DFT results

compound  space group  functional  result
LiHgNpCl6  P312  r²SCAN+rVV10  energy separation to the next valence band of the same spin 0.08 eV
Tl2PbTcBr8  P2/m  r²SCAN+rVV10  energy separation to the next valence band of the same spin 0.20 eV
AgCrO4  P2_1/c  r²SCAN+rVV10  energy separation to the next valence band of the same spin 0.00 eV
MnOF  Imma  r²SCAN+U  energy separation to the next valence band of the same spin 0.00 eV
Li2Cr2TiS6  C2/m  DFT-r2SCAN  energy separation to the next valence band of the same spin 0.00 eV
ZnMnGa4S8  P-4  DFT-r2SCAN  energy separation to the next valence band of the same spin 0.04 eV
La2MgMoO6  P2_1/c  r²SCAN+U  energy separation to the next valence band of the same spin 0.00 eV
Sr4Y2Fe6O15  Fmm2  r²SCAN+U  energy separation to the next valence band of the same spin 0.54 eV
Sr2Ag2IrO6  C2/m  DFT-r2SCAN  energy separation to the next valence band of the same spin 0.28 eV
SrNi2V2O8·2H2O  C2/m  r²SCAN+U  energy separation to the next valence band of the same spin 0.48 eV
C6H7ClCoN2O3  P2_1/c  r²SCAN+rVV10  energy separation to the next valence band of the same spin 0.00 eV
CuGaCrO4  P4_122  r²SCAN+U  energy separation to the next valence band of the same spin 0.00 eV
RbKFe2Br8  P-1  r²SCAN+U+rVV10  energy separation to the next valence band of the same spin 0.00 eV
Y5Tc2O12  C2/m  DFT-r2SCAN  energy separation to the next valence band of the same spin 0.05 eV
Mn2NbV3O12  P1  r²SCAN+U  energy separation to the next valence band of the same spin 0.09 eV
BaLaFeTiO6  F-43m  r²SCAN+U  energy separation to the next valence band of the same spin 0.00 eV
Ba2VH6  Fm-3m  DFT-r2SCAN  energy separation to the next valence band of the same spin 0.00 eV
FrCmCl4  P-1  r²SCAN+rVV10  energy separation to the next valence band of the same spin 0.01 eV
Na2OsCl6  R-3  r²SCAN+rVV10  energy separation to the next valence band of the same spin 0.42 eV
RbLiFe2I8  P-3  r²SCAN+U+rVV10  energy separation to the next valence band of the same spin 0.00 eV
PbMnIrO6  P-31c  r²SCAN+U  energy separation to the next valence band of the same spin 0.74 eV
CsFeCl3·2H2O  Pcca  r²SCAN+U  energy separation to the next valence band of the same spin 0.00 eV
CdPaCl6  R-3  r²SCAN+rVV10  energy separation to the next valence band of the same spin 2.87 eV; absolute energy difference between the majority- and minority-spin VBMs 2.89 eV
ZnCoCr4O8  F-43m  r²SCAN+U  energy separation to the next valence band of the same spin 0.05 eV
CsBiMn2Br8  R32  r²SCAN+U+rVV10  energy separation to the next valence band of the same spin 0.00 eV
Fr2U2S5  Cmce  r²SCAN+rVV10  energy separation to the next valence band of the same spin 0.05 eV
Gd2SiCl2  P-3m1  r²SCAN+rVV10  energy separation to the next valence band of the same spin 0.00 eV
Ag5Zn2F12  C2/m  DFT-r2SCAN  energy separation to the next valence band of the same spin 0.00 eV
Ti2Br3Cl3  Pm  r²SCAN+U+rVV10  energy separation to the next valence band of the same spin 0.00 eV
SrPd4O8  R-3m  DFT-r2SCAN  energy separation to the next valence band of the same spin 0.08 eV
AgCrS2  P6_3/mmc  DFT-r2SCAN  energy separation to the next valence band of the same spin 0.00 eV
AgInF5  Immm  DFT-r2SCAN  energy separation to the next valence band of the same spin 0.01 eV